{"compound": "gaseous SnOI2", "system": "name: diiodooxotin", "method": "ωB97X-D3(BJ)", "Hirshfeld charge on the Sn atom [e]": 0.54, "Hirshfeld charge on the O atom [e]": -0.47, "Hirshfeld charge on each I atom [e]": -0.04}
{"compound": "gaseous SnH3(OiPr)", "system": "name: trihydrido(isopropoxo)tin", "method": "ωB97X-D3(BJ)", "Hirshfeld charge on the Sn atom [e]": 0.48, "Hirshfeld charge on each lone H on the central Sn [e]": -0.09, "Hirshfeld charge on the isopropoxo ligand [e]": -0.23}
{"compound": "gaseous SnOCl⁺", "system": "singlet, rearranged, cation of: chlorooxotin", "method": "ωB97X-D3(BJ)", "Hirshfeld charge on the Sn atom [e]": 1.01, "Hirshfeld charge on the O atom [e]": -0.23, "Hirshfeld charge on the Cl atom [e]": 0.21}
{"compound": "gaseous SnHEt⁺", "system": "doublet, cation of: ethylhydridotin", "method": "ωB97X-D3(BJ)", "Hirshfeld charge on the Sn atom [e]": 0.83, "Hirshfeld charge on the lone H on the central Sn [e]": -0.03, "Hirshfeld charge on the ethyl ligand [e]": 0.20, "Hirshfeld spin population on the Sn atom": 0.61, "Hirshfeld spin population on the lone H on the central Sn": 0.09, "Hirshfeld spin population on the ethyl ligand": 0.30}
{"compound": "gaseous SnCl", "system": "name: tin monochloride", "method": "ωB97X-D3(BJ)", "Hirshfeld charge on the Sn atom [e]": 0.26, "Hirshfeld charge on the Cl atom [e]": -0.26, "Hirshfeld spin population on the Sn atom": 0.93, "Hirshfeld spin population on the Cl atom": 0.07}
{"compound": "gaseous SnHCl3⁻", "system": "doublet, anion of: trichlorohydridotin", "method": "ωB97X-D3(BJ)", "Hirshfeld charge on the Sn atom [e]": 0.28, "Hirshfeld charge on the H atom [e]": -0.12, "least positive Hirshfeld charge on one Cl atom [e]": -0.39, "most positive Hirshfeld charge on one Cl atom [e]": -0.38, "Hirshfeld spin population on the Sn atom": 0.46, "Hirshfeld spin population on the H atom": 0.06}
{"compound": "gaseous SnMe3(NC4H8)⁺", "system": "doublet, cation of: trimethyl(pyrrolidino)tin", "method": "ωB97X-D3(BJ)", "Hirshfeld charge on the Sn atom [e]": 0.63, "Hirshfeld charge on each methyl ligand [e]": -0.03, "Hirshfeld charge on the pyrrolidino ligand [e]": 0.47, "Hirshfeld spin population on the Sn atom": 0.02, "Hirshfeld spin population on each methyl ligand": 0.01, "Hirshfeld spin population on the pyrrolidino ligand": 0.97}
{"compound": "gaseous SnS2", "system": "name: tin disulfide", "method": "ωB97X-D3(BJ)", "Hirshfeld charge on the Sn atom [e]": 0.58, "Hirshfeld charge on each S atom [e]": -0.29}
{"compound": "gaseous Sn(OH)3", "system": "name: trihydroxotin", "method": "ωB97X-D3(BJ)", "Hirshfeld charge on the Sn atom [e]": 0.64, "Hirshfeld charge on each hydroxo ligand [e]": -0.21, "Hirshfeld spin population on the Sn atom": 0.60, "Hirshfeld spin population on each hydroxo ligand": 0.13}
{"compound": "gaseous SnHBr2", "system": "name: dibromohydridotin", "method": "ωB97X-D3(BJ)", "Hirshfeld charge on the Sn atom [e]": 0.39, "Hirshfeld charge on the H atom [e]": -0.05, "Hirshfeld charge on each Br atom [e]": -0.17, "Hirshfeld spin population on the Sn atom": 0.63, "Hirshfeld spin population on the H atom": 0.13, "Hirshfeld spin population on each Br atom": 0.12}
{"compound": "gaseous SnMe(OMe)⁻", "system": "doublet, anion of: methoxo(methyl)tin", "method": "ωB97X-D3(BJ)", "Hirshfeld charge on the Sn atom [e]": -0.22, "Hirshfeld charge on the methyl ligand [e]": -0.33, "Hirshfeld charge on the methoxo ligand [e]": -0.46, "Hirshfeld spin population on the Sn atom": 0.86, "Hirshfeld spin population on the methyl ligand": 0.07, "Hirshfeld spin population on the methoxo ligand": 0.07}
{"compound": "gaseous Sn(iPr)⁻", "system": "triplet, anion of: isopropyltin", "method": "ωB97X-D3(BJ)", "Hirshfeld charge on the Sn atom [e]": -0.56, "Hirshfeld charge on the isopropyl ligand [e]": -0.44, "Hirshfeld spin population on the Sn atom": 1.78, "Hirshfeld spin population on the isopropyl ligand": 0.22}
{"compound": "gaseous SnH2(PH3)⁻", "system": "doublet, in loosely held pieces, anion of: dihydrido(phosphine)tin", "method": "ωB97X-D3(BJ)", "Hirshfeld charge on the Sn atom [e]": -0.53, "Hirshfeld spin population on the Sn atom": 0.92}
{"compound": "gaseous Sn(OH)(Me-amd)", "system": "name: (N,N'-dimethylacetamidinato)(hydroxo)tin", "method": "ωB97X-D3(BJ)", "Hirshfeld charge on the Sn atom [e]": 0.39, "Hirshfeld charge on the hydroxo ligand [e]": -0.29, "Hirshfeld charge on the N,N'-dimethylacetamidinato ligand [e]": -0.10}
{"compound": "gaseous SnMe3(OPh)⁻", "system": "doublet, anion of: trimethyl(phenoxo)tin", "method": "ωB97X-D3(BJ)", "Hirshfeld charge on the Sn atom [e]": 0.34, "least positive Hirshfeld charge on one methyl ligand [e]": -0.27, "most positive Hirshfeld charge on one methyl ligand [e]": -0.23, "Hirshfeld charge on the phenoxo ligand [e]": -0.62, "Hirshfeld spin population on the Sn atom": 0.57, "lowest Hirshfeld spin population on one methyl ligand": 0.03}
{"compound": "gaseous SnI3⁻", "system": "singlet, anion of: tin triiodide", "method": "ωB97X-D3(BJ)", "Hirshfeld charge on the Sn atom [e]": 0.08, "Hirshfeld charge on each I atom [e]": -0.36}